Computed values

[r2SCAN meta-GGA] Ir (iridium) (space group #225), (111) cleavage through a layer of interstitial F, fluorine sheet concentration 3.91/nm², equivalent to 1 in every 4 primitive planar cells, neutral supercell, split at an interlayer distance of 2.22 Å (remark: r2SCAN probably overstates the clean faces' magnetism): rigid separation energy (rigidly separated, far apart) = 2.036 J/m²
[r2SCAN meta-GGA] Rh (space group Fm-3m), cleavage through a sheet of Te on Rh sites in the (111) plane, 4.0 Te per nm² or 1 per 4 primitive cells of the plane, neutral cell, cut between atomic planes 2.19 Å apart: rigid separation energy (rigidly separated, far apart) = 3.415 J/m²
[r2SCAN meta-GGA] IrSi (iridium monosilicide) (space group #62), cleavage along the (010) plane, MnP-type, b < a < c, cleaved between atomic layers 1.63 Å apart, both faces terminated by Ir and Si (remark: r2SCAN probably overstates the clean faces' magnetism): rigid separation energy (at a rigid opening of 0.15 Å) = 0.103 J/m², rigid separation energy (at a rigid opening of 0.3 Å) = 0.364 J/m², rigid separation energy (at a rigid opening of 0.45 Å) = 0.730 J/m², rigid separation energy (at a rigid opening of 0.6 Å) = 1.156 J/m², rigid separation energy (at a rigid opening of 0.7 Å) = 1.454 J/m², rigid separation energy (at a rigid opening of 0.8 Å) = 1.753 J/m²
[r2SCAN meta-GGA] Cu (space group Fm-3m), cleavage through a sheet of Ru on Cu sites in the (111) plane, 9.04 Ru per nm² or 1 per 2 primitive cells of the plane, neutral cell, cut between atomic planes 2.06 Å apart: rigid separation energy (rigidly separated, far apart) = 3.486 J/m²
[r2SCAN meta-GGA] MoSi2 (moly disilicide) (space group #139), cleavage along a (001) plane doped with In at Si sites, C11b structure, 2.44 In per nm² or 1 per 4 primitive cells of the plane, charge-neutral cell, cleaved between atomic planes 1.33 Å apart, Si-terminated on both sides: rigid separation energy (at a rigid opening of 0.25 Å) = 0.325 J/m², rigid separation energy (at a rigid opening of 0.45 Å) = 0.850 J/m², rigid separation energy (at a rigid opening of 0.61 Å) = 1.323 J/m², rigid separation energy (at a rigid opening of 0.65 Å) = 1.442 J/m², rigid separation energy (at a rigid opening of 0.9 Å) = 2.162 J/m², rigid separation energy (at a rigid opening of 1.4 Å) = 3.265 J/m²
[r2SCAN meta-GGA] GeTe (space group R3m), cleavage on the (0001) plane, polar rhombohedral structure, cut between atomic planes 2.24 Å apart, with Ge outermost on one side and Te on the other (remark: may depend on the slab's thickness): rigid separation energy (rigidly separated, far apart) = 0.555 J/m²
[r2SCAN meta-GGA] Si3N4 (space group P63/m), cleavage through a sheet of interstitial H in the (10-10) plane, β-Si3N4-type structure, 9.06 H per nm² or 2 per primitive cell of the plane, neutral cell, cut between atomic planes 1.24 Å apart, with Si outermost on both sides (remark: the guest affects this cut only indirectly): rigid separation energy (at a rigid opening of 0.25 Å) = 0.760 J/m², rigid separation energy (at a rigid opening of 0.45 Å) = 1.844 J/m², rigid separation energy (at a rigid opening of 0.65 Å) = 2.950 J/m², rigid separation energy (at a rigid opening of 0.9 Å) = 4.178 J/m², rigid separation energy (at a rigid opening of 1.4 Å) = 5.910 J/m², rigid separation energy (at a rigid opening of 2.2 Å) = 6.659 J/m²
[r2SCAN meta-GGA] Ni3Si (trinickel silicide) (space group #221), cleavage along the (100) plane, L1₂ structure, cleaved between planes 1.73 Å apart, mixed Ni–Si termination on one face and pure Ni on the other (remark: r2SCAN probably overstates the clean faces' magnetism): rigid separation energy (at a rigid opening of 0.15 Å) = 0.171 J/m², rigid separation energy (at a rigid opening of 0.3 Å) = 0.581 J/m², rigid separation energy (at a rigid opening of 0.45 Å) = 1.119 J/m², rigid separation energy (at a rigid opening of 0.51 Å) = 1.344 J/m², rigid separation energy (at a rigid opening of 0.6 Å) = 1.691 J/m², rigid separation energy (at a rigid opening of 0.8 Å) = 2.433 J/m²
[r2SCAN meta-GGA] CuAl2 (copper dialuminide) (space group #140), cleavage along the (101) plane, C16 phase, cleavage between adjacent Al layers, interlayer spacing 1.20 Å: rigid separation energy (at a rigid opening of 0.15 Å) = 0.080 J/m², rigid separation energy (at a rigid opening of 0.3 Å) = 0.262 J/m², rigid separation energy (at a rigid opening of 0.45 Å) = 0.498 J/m², rigid separation energy (at a rigid opening of 0.55 Å) = 0.668 J/m², rigid separation energy (at a rigid opening of 0.6 Å) = 0.753 J/m², rigid separation energy (at a rigid opening of 0.8 Å) = 1.079 J/m²
[r2SCAN meta-GGA] AlN (aluminium nitride) (space group #216), cleavage along the (110) plane, cleavage across an interplanar gap of 1.54 Å, exposing Al and N atoms on each side: rigid separation energy (at a rigid opening of 0.15 Å) = 0.220 J/m², rigid separation energy (at a rigid opening of 0.3 Å) = 0.736 J/m², rigid separation energy (at a rigid opening of 0.45 Å) = 1.386 J/m², rigid separation energy (at a rigid opening of 0.52 Å) = 1.705 J/m², rigid separation energy (at a rigid opening of 0.6 Å) = 2.071 J/m², rigid separation energy (at a rigid opening of 0.8 Å) = 2.941 J/m²
[r2SCAN meta-GGA] Ti2N (dititanium nitride) (space group #136), cleavage along the (100) plane, anti-rutile-type structure, cut between atomic planes 0.46 Å apart, with Ti outermost on both sides (remark: r2SCAN probably overstates the clean faces' magnetism): rigid separation energy (at a rigid opening of 0.15 Å) = 0.156 J/m², rigid separation energy (at a rigid opening of 0.3 Å) = 0.541 J/m², rigid separation energy (at a rigid opening of 0.45 Å) = 1.050 J/m², rigid separation energy (at a rigid opening of 0.6 Å) = 1.606 J/m², rigid separation energy (at a rigid opening of 0.8 Å) = 2.338 J/m², rigid separation energy (at a rigid opening of 1.05 Å) = 3.137 J/m²
[r2SCAN meta-GGA] BaTiO3 (barium titanium oxide) (space group #99), cleavage along the (110) plane, tetragonal perovskite, cut through one atomic plane with its atoms divided between the two faces, O-terminated on both (remark: in r2SCAN the structure is unstable, or nearly so, even before it's strained; this cut was chosen for its relaxed work, and a flat one may break fewer bonds): rigid separation energy (at a rigid opening of 1.05 Å) = 2.456 J/m², rigid separation energy (at a rigid opening of 1.4 Å) = 3.124 J/m², rigid separation energy (at a rigid opening of 1.9 Å) = 3.719 J/m², rigid separation energy (at a rigid opening of 2.6 Å) = 4.107 J/m², rigid separation energy (at a rigid opening of 3.6 Å) = 4.293 J/m², rigid separation energy (rigidly separated, far apart) = 4.364 J/m²
[GGA-PBEsol] Fe (elemental iron) (space group #229), cleavage along a (100) plane doped with Sn at Fe sites, tin sheet concentration 3.22/nm², equivalent to 1 in every 4 primitive planar cells, neutral supercell, split at an interlayer distance of 1.39 Å: rigid separation energy (at a rigid opening of 0.25 Å) = 0.335 J/m², rigid separation energy (at a rigid opening of 0.45 Å) = 0.910 J/m², rigid separation energy (at a rigid opening of 0.59 Å) = 1.376 J/m², rigid separation energy (at a rigid opening of 0.65 Å) = 1.579 J/m², rigid separation energy (at a rigid opening of 0.9 Å) = 2.364 J/m², rigid separation energy (at a rigid opening of 1.4 Å) = 3.498 J/m²